{"compound": "hexagonal SnMn3(0001)", "space_group": "#194", "system": "8.5 Å film", "method": "DFT (PBEsol)", "vacuum work function [eV]": 4.51}
{"compound": "rhombohedral ZrHf3CN3(11-20)", "space_group": "#160", "system": "6.5 Å film", "method": "DFT (PBE)", "vacuum work function [eV]": 3.32}
{"compound": "trigonal NbZr2N3(10-10)", "space_group": "#164", "system": "5.5 Å film", "method": "DFT (PBEsol)", "vacuum work function [eV]": 3.79}
{"compound": "WVS2Se2", "system": "W-site Fe (Fe_W) in a sheet, 25% Fe", "method": "vdW-DF2", "remark": "doubtful", "vacuum work function [eV]": 5.80}
{"compound": "cubic AlCoMnSi(110)", "space_group": "#216", "system": "4.0 Å film", "method": "DFT (PBE)", "remark": "doubtful", "vacuum work function [eV]": 4.76}
{"compound": "GaAu", "system": "thin film exposing the (001) face, about 13 Å thick, with Sn for the outermost Ga", "method": "DFT (PBE)", "remark": "doubtful", "vacuum work function [eV]": 4.27}
{"compound": "Al2Ti", "system": "thin film exposing the (001) face, about 12 Å thick, with Pt for the outermost Al", "method": "DFT (PBEsol)", "vacuum work function [eV]": 4.00}
{"compound": "tetragonal ordered Zr0.5Ti0.5N(110)", "space_group": "#123", "system": "4.4 Å film", "method": "BLYP", "vacuum work function [eV]": 1.66}